Calculated properties

Crystal	Space group	Case	Functional	Length of the most stretched V–Al bond at 0% tensile strain [angstrom]	Length of the most stretched V–Al bond at 1% tensile strain [angstrom]	Length of the most stretched V–Al bond at 2.5% tensile strain [angstrom]	Length of the most stretched V–Al bond at 5% tensile strain [angstrom]	Length of the most stretched V–Al bond at 7.5% tensile strain [angstrom]	Length of the most stretched V–Al bond at 10% tensile strain [angstrom]
vanadium trialuminide (VAl3)	I4/mmm, #139	tI8 D0₂₂, stretched along [110] under uniaxial stress	r2SCAN meta-GGA	2.646	2.672	2.712	2.778	2.844	2.911